DFT results

Crystal & Space group & Functional & Result \\
\hline
BaPd4SnAs2 & P4/mmm & r²SCAN & number of electrons in occupied 5p states per Ba atom 6.0; mean energy of the filled barium 5p states measured from the Fermi level -13.29 eV; number of electrons in occupied 4d states per Pd atom 9.3; mean energy of the filled palladium 4d states measured from the Fermi level -3.10 eV; number of electrons in occupied 5s states per Sn atom 1.4; mean energy of the filled tin 5s states measured from the Fermi level -7.95 eV \\
rhombohedral AuGaPd$_{2}$Sc$_{4}$ & R$\bar{3}$m, no. 166 & r²SCAN & number of electrons in occupied 4s states per Ga atom 1.3; mean energy of the filled gallium 4s states measured from the Fermi level -6.55 eV; number of electrons in occupied 4p states per Ga atom 2.8; mean energy of the filled gallium 4p states measured from the Fermi level -2.37 eV \\
rhombohedral N$_{8}$PuSr$_{3}$Th$_{3}$ & R$\bar{3}$m, no. 166 & r²SCAN & number of electrons in occupied 5f states per Pu atom 4.9; plutonium 5f band centre (filled states only, valence band top at zero) -1.59 eV; number of electrons in occupied 2p states per N atom 4.1; nitrogen 2p band centre (filled states only, valence band top at zero) -2.18 eV \\
tetragonal Ge$_{2}$La$_{5}$Sn & I4/mcm, no. 140 & r²SCAN & number of electrons in occupied 5p states per Sn atom 3.1; mean energy of the filled tin 5p states measured from the Fermi level -1.59 eV; number of electrons in occupied 4s states per Ge atom 1.4; mean energy of the filled germanium 4s states measured from the Fermi level -7.87 eV; number of electrons in occupied 4p states per Ge atom 2.9; mean energy of the filled germanium 4p states measured from the Fermi level -1.73 eV \\
orthorhombic Ag$_{5}$Sr$_{2}$Zn$_{5}$ & Pmmm, no. 47 & r²SCAN & number of electrons in occupied 4d states per Ag atom 9.9; mean energy of the filled silver 4d states measured from the Fermi level -5.19 eV; number of electrons in occupied 3d states per Zn atom 10; mean energy of the filled zinc 3d states measured from the Fermi level -7.53 eV \\
tetragonal Br$_{5}$Pb$_{2}$Tl & I4/mcm, no. 140 & r2SCAN+rVV10 & number of electrons in occupied 6s states per Tl atom 2.0; thallium 6s band centre (filled states only, valence band top at zero) -3.26 eV; number of electrons in occupied 6p states per Tl atom 0.8; number of electrons in occupied 6s states per Pb atom 2.0; lead 6s band centre (filled states only, valence band top at zero) -6.44 eV; number of electrons in occupied 6p states per Pb atom 1.4 \\
monoclinic C$_{3}$H$_{18}$N$_{9}$O$_{8}$Ta & Pc, no. 7 & r2SCAN+rVV10 & number of electrons in occupied 2p states per N atom 4.2; nitrogen 2p band centre (filled states only, valence band top at zero) -5.52 eV; number of electrons in occupied 1s states per H atom 0.5; hydrogen 1s band centre (filled states only, valence band top at zero) -7.97 eV \\
tetragonal CaLa$_{2}$Pd$_{4}$Sb$_{3}$ & P$\bar{4}$m2, no. 115 & r²SCAN & number of electrons in occupied 5s states per Sb atom 1.5; mean energy of the filled antimony 5s states measured from the Fermi level -9.95 eV; number of electrons in occupied 5p states per Sb atom 3.7; mean energy of the filled antimony 5p states measured from the Fermi level -3.20 eV \\
tetragonal AgAuCaSc & P4mm, no. 99 & r²SCAN & number of electrons in occupied 3d states per Sc atom 1.9; mean energy of the filled scandium 3d states measured from the Fermi level -2.10 eV; number of electrons in occupied 4d states per Ag atom 9.8; mean energy of the filled silver 4d states measured from the Fermi level -5.15 eV; number of electrons in occupied 5d states per Au atom 9.7; mean energy of the filled gold 5d states measured from the Fermi level -5.07 eV \\
tetragonal InPt$_{2}$Rh & P4/mmm, no. 123 & r²SCAN & number of electrons in occupied 5p states per In atom 2.0; mean energy of the filled indium 5p states measured from the Fermi level -4.41 eV \\
Ag2CuNiF6 & P21/c & r2SCAN+U & number of electrons in occupied 2p states per F atom 5.7; fluorine 2p band centre (filled states only, valence band top at zero) -3.90 eV \\
tetragonal PtRh$_{2}$V & P4/mmm, no. 123 & r²SCAN & number of electrons in occupied 3d states per V atom 3.7; mean energy of the filled vanadium 3d states measured from the Fermi level -2.51 eV; number of electrons in occupied 4d states per Rh atom 8.2; mean energy of the filled rhodium 4d states measured from the Fermi level -3.18 eV; number of electrons in occupied 5d states per Pt atom 8.8; mean energy of the filled platinum 5d states measured from the Fermi level -4.34 eV \\
monoclinic CuFe$_{2}$O$_{14}$P$_{4}$ & P2$_{1}$/c, no. 14 & r2SCAN+U & number of electrons in occupied 3d states per Cu atom 9.2; copper 3d band centre (filled states only, valence band top at zero) -1.88 eV; number of electrons in occupied 3d states per Fe atom 5.6; iron 3d band centre (filled states only, valence band top at zero) -6.14 eV; number of electrons in occupied 3p states per P atom 1.1; phosphorus 3p band centre (filled states only, valence band top at zero) -5.81 eV \\
GaCrTaO6 & P42nm & r2SCAN+U & number of electrons in occupied 4s states per Ga atom 0.5; gallium 4s band centre (filled states only, valence band top at zero) -6.49 eV; number of electrons in occupied 4p states per Ga atom 0.7; gallium 4p band centre (filled states only, valence band top at zero) -4.59 eV; number of electrons in occupied 3d states per Cr atom 3.9; chromium 3d band centre (filled states only, valence band top at zero) -3.14 eV \\
triclinic C$_{26}$H$_{32}$N$_{2}$NiO$_{2}$S$_{4}$ & P$\bar{1}$, no. 2 & r2SCAN+rVV10 & number of electrons in occupied 2p states per C atom 2.8; carbon 2p band centre (filled states only, valence band top at zero) -5.59 eV; number of electrons in occupied 2p states per O atom 4.0; oxygen 2p band centre (filled states only, valence band top at zero) -6.29 eV; number of electrons in occupied 3p states per S atom 4.2; sulfur 3p band centre (filled states only, valence band top at zero) -3.36 eV \\
orthorhombic Ra(OH)$_{2}$·3H$_{2}$O & Pnma, no. 62 & r2SCAN+rVV10 & number of electrons in occupied 2p states per O atom 5.1; oxygen 2p band centre (filled states only, valence band top at zero) -2.53 eV; number of electrons in occupied 1s states per H atom 0.4; hydrogen 1s band centre (filled states only, valence band top at zero) -5.79 eV \\
tetragonal Ag$_{3}$Pd$_{4}$Te & I4/mmm, no. 139 & r²SCAN & number of electrons in occupied 5p states per Te atom 4.0; mean energy of the filled tellurium 5p states measured from the Fermi level -5.01 eV \\
AuInGa2 & R3m & r²SCAN & number of electrons in occupied 5d states per Au atom 9.5; mean energy of the filled gold 5d states measured from the Fermi level -5.35 eV; number of electrons in occupied 5s states per In atom 1.2; mean energy of the filled indium 5s states measured from the Fermi level -4.78 eV; number of electrons in occupied 5p states per In atom 1.6; mean energy of the filled indium 5p states measured from the Fermi level -4.20 eV \\
PdPt5As & P4/mmm & r²SCAN & number of electrons in occupied 4p states per As atom 3.3; mean energy of the filled arsenic 4p states measured from the Fermi level -6.02 eV \\
(NH4)2V(NH3)Cl5 & Pnma & r2SCAN+U+rVV10 & number of electrons in occupied 3d states per V atom 3.2; vanadium 3d band centre (filled states only, valence band top at zero) -1.61 eV; number of electrons in occupied 2p states per N atom 4.2; nitrogen 2p band centre (filled states only, valence band top at zero) -7.63 eV; number of electrons in occupied 1s states per H atom 0.5; hydrogen 1s band centre (filled states only, valence band top at zero) -7.96 eV \\
monoclinic AgB$_{4}$FO$_{6}$ & C2, no. 5 & r²SCAN & number of electrons in occupied 4d states per Ag atom 10; silver 4d band centre (filled states only, valence band top at zero) -0.61 eV; number of electrons in occupied 2p states per B atom 1.1; boron 2p band centre (filled states only, valence band top at zero) -6.18 eV; number of electrons in occupied 2p states per O atom 4.9; oxygen 2p band centre (filled states only, valence band top at zero) -4.32 eV \\
Ag2CdSiTeS3 & Cm & r²SCAN & number of electrons in occupied 4d states per Ag atom 9.9; silver 4d band centre (filled states only, valence band top at zero) -3.59 eV; number of electrons in occupied 4d states per Cd atom 10; cadmium 4d band centre (filled states only, valence band top at zero) -8.83 eV; number of electrons in occupied 3p states per Si atom 2.2; number of electrons in occupied 5s states per Te atom 1.8 \\
tetragonal Ge$_{2}$Pd$_{7}$Y & I4/mmm, no. 139 & r²SCAN & number of electrons in occupied 4p states per Ge atom 2.7; mean energy of the filled germanium 4p states measured from the Fermi level -4.24 eV \\
tetragonal Ge$_{2}$MgRu$_{2}$ & P4/mbm, no. 127 & r²SCAN & number of electrons in occupied 4d states per Ru atom 7.7; mean energy of the filled ruthenium 4d states measured from the Fermi level -2.69 eV; number of electrons in occupied 4s states per Ge atom 1.3; mean energy of the filled germanium 4s states measured from the Fermi level -10.11 eV; number of electrons in occupied 4p states per Ge atom 2.9; mean energy of the filled germanium 4p states measured from the Fermi level -4.53 eV \\
hexagonal AuDyIn & P$\bar{6}$2m, no. 189 & r²SCAN & number of electrons in occupied 5d states per Dy atom 2.1; mean energy of the filled dysprosium 5d states measured from the Fermi level -2.61 eV; number of electrons in occupied 5d states per Au atom 9.5; mean energy of the filled gold 5d states measured from the Fermi level -5.31 eV; number of electrons in occupied 5s states per In atom 1.2; mean energy of the filled indium 5s states measured from the Fermi level -6.07 eV \\
tetragonal In$_{19}$La$_{5}$Pd$_{2}$ & P4/mmm, no. 123 & r²SCAN & number of electrons in occupied 5s states per In atom 1.1; mean energy of the filled indium 5s states measured from the Fermi level -5.34 eV; number of electrons in occupied 5p states per In atom 1.8; mean energy of the filled indium 5p states measured from the Fermi level -2.77 eV \\
orthorhombic In$_{2}$Pt$_{3}$SnY$_{3}$ & Amm2, no. 38 & r²SCAN & number of electrons in occupied 4d states per Y atom 2.0; mean energy of the filled yttrium 4d states measured from the Fermi level -2.59 eV; number of electrons in occupied 5d states per Pt atom 9.0; mean energy of the filled platinum 5d states measured from the Fermi level -3.45 eV; number of electrons in occupied 5s states per In atom 1.1; mean energy of the filled indium 5s states measured from the Fermi level -6.00 eV \\
tetragonal AgIr$_{2}$La$_{5}$ & I4/mcm, no. 140 & r²SCAN & number of electrons in occupied 5d states per La atom 2.2; mean energy of the filled lanthanum 5d states measured from the Fermi level -1.98 eV; number of electrons in occupied 4f states per La atom 0.2; mean energy of the filled lanthanum 4f states measured from the Fermi level -1.89 eV; number of electrons in occupied 5d states per Ir atom 7.9; mean energy of the filled iridium 5d states measured from the Fermi level -2.73 eV \\
HgGaPaCl6 & P-31c & r2SCAN+rVV10 & number of electrons in occupied 5f states per Pa atom 1.6; protactinium 5f band centre (filled states only, valence band top at zero) -2.90 eV; number of electrons in occupied 3p states per Cl atom 5.2; chlorine 3p band centre (filled states only, valence band top at zero) -3.37 eV \\
Ca6SnGe2 & Immm & r²SCAN & number of electrons in occupied 5s states per Sn atom 1.7; mean energy of the filled tin 5s states measured from the Fermi level -7.20 eV; number of electrons in occupied 5p states per Sn atom 4.2; mean energy of the filled tin 5p states measured from the Fermi level -1.87 eV; number of electrons in occupied 4s states per Ge atom 1.7; mean energy of the filled germanium 4s states measured from the Fermi level -8.20 eV \\
orthorhombic Pd$_{5}$Pt$_{2}$Zn & Pbam, no. 55 & r²SCAN & number of electrons in occupied 4d states per Pd atom 9.3; mean energy of the filled palladium 4d states measured from the Fermi level -2.69 eV; number of electrons in occupied 5d states per Pt atom 9.0; mean energy of the filled platinum 5d states measured from the Fermi level -2.93 eV; number of electrons in occupied 3d states per Zn atom 10; mean energy of the filled zinc 3d states measured from the Fermi level -7.00 eV \\
RaEu2NiO5 & Immm & r2SCAN+U & number of electrons in occupied 5d states per Eu atom 1.3; europium 5d band centre (filled states only, valence band top at zero) -2.97 eV; number of electrons in occupied 4f states per Eu atom 6.2; europium 4f band centre (filled states only, valence band top at zero) -1.21 eV; number of electrons in occupied 3d states per Ni atom 8.2; nickel 3d band centre (filled states only, valence band top at zero) -3.06 eV \\